{"formula": "sodium indate (NaInO2)", "sg": "No. 227", "case": "ion: Na, by: vacancy, directions: 1", "xc": "a learned potential (on structures that it relaxed and DFT didn't)", "Na vacancy migration barrier along the lowest-energy path (machine-learning potential) [eV]": 0.67}